[HSE06-D3(BJ)//r2SCAN+rVV10] (101)-oriented alpha-cristobalite SiO2 with a silanol number of 4.9 OH/nm2 (all single silanols), reaction Ta-O-H* + GaMe3 → Ta-O-GaMe2* + CH4 (next cycle's ligand exchange; following O-H* + TaCl5 → O-TaCl4* + HCl and then O-TaCl4* + H2O → O-TaCl3(OH)* + HCl and then O-TaCl3(OH)* + H2O → O-TaCl2(OH)2* + HCl and then O-TaCl2(OH)2* + H2O → O-TaCl(OH)3* + HCl and then O-TaCl(OH)3* + H2O → O-Ta(OH)4* + HCl; the grafted Ta is bonded to one O and one OH of the surface), 1.63 nm² cell (remark: not checked against measurements): adsorption energy E_ads of the reactant (negative = exothermic) = -0.98 eV, ΔE_rxn (separated reactants → separated products, best site found) = -1.87 eV
[HSE06-D3(BJ)//r2SCAN+rVV10] clean (111) surface of silicon in its 2×2 adatom reconstruction, reaction H2S(g) → SH* + H* (dissociative adsorption; SH goes to the Si adatom and H to the Si rest atom) at an adatom and the nearest rest atom (bare Si and bare Si), 1.54 nm² cell (remark: not checked against measurements): E_ads before reaction (negative = bound) = -0.48 eV, energy of reaction, from isolated reactants to product = -2.43 eV
[HSE06-D3(BJ)//r2SCAN+rVV10] hydrogen-passivated Si0.5Ge0.5(100)-2×1 surface with a single H bonded to every dimer atom, etch step (*Ge)2(*SiH)Ge• + CHF3(g) → (*Ge)2(*SiH)GeF + CHF2(g) (the dangling bond taking F from CHF3), 1.22 nm² cell (remark: not checked against measurements; one random arrangement of the alloy): adsorption energy E_ads before reaction (negative = exothermic) = -0.17 eV, reaction energy from separated reactants to separated products = 0.70 eV, ΔE (separated reactants → adsorbed products) = 0.54 eV, E_des of the gaseous product = 0.16 eV
[HSE06-D3(BJ)//r2SCAN+rVV10] GaN(11-20) surface without adsorbates, reaction Mg(C5H5)2(g) → MgC5H5* + C5H5* (dissociative adsorption; MgC5H5 goes to the Ga atom and C5H5 to the N atom) at two top atoms that face each other across a trough (bare Ga and bare N), 1.14 nm² cell (remark: not checked against measurements): E_ads before reaction (negative = bound) = -2.11 eV
[r2SCAN+rVV10] bare tetragonal SrTiO3(001), SrO-ended, etch step SF6(g) → 2 F (each on 2 Sr) + SF4 (on 1 Sr), where the SF4 is held only through its F, with no bond from its S to the surface (SF6 breaking its S-F bond), 1.21 nm² cell (remark: not checked against measurements): E_ads before reaction (negative = bound) = -0.27 eV, reaction energy referenced to the separated reactants = -0.73 eV
[rev-vdW-DF2//r2SCAN+rVV10] amorphous HfOF2, ligand transfer F* + Sn(acac)2 → acac* + SnF(acac), which hands acac to a top Hf atom (originally bonded to 6 F), 1.39 nm² cell (remark: not checked against measurements; one site of one small amorphous model): E_ads before reaction (negative = bound) = -1.10 eV, reaction energy from the separated reactants to the separated products = -0.74 eV, ΔE_rxn (separated reactants → adsorbed products, before desorption) = -1.48 eV, energy change on desorption of the gaseous product = 0.74 eV
[rev-vdW-DF2//r2SCAN+rVV10] LaCl3(10-10), ligand transfer Cl* + Zn(C2H5)2 → C2H5* + ZnCl(C2H5), which hands C2H5 to a top La atom (originally bonded to 8 Cl), 1.96 nm² cell (remark: not checked against measurements): E_ads before reaction (negative = bound) = -0.73 eV, reaction energy from the separated reactants to the separated products = 1.00 eV, ΔE_rxn (separated reactants → adsorbed products, before desorption) = 0.16 eV, energy change on desorption of the gaseous product = 0.83 eV
[HSE06-D3(BJ)//r2SCAN+rVV10 with a CCSD(T) cluster correction] diamond(111), with one F on each top C atom, etch step (*C)3CF + F(g) → (*C)2CF2 + *C• (F• breaking the C-C back bond), 0.88 nm² cell (remark: not checked against measurements): E_ads before reaction (negative = bound) = -0.01 eV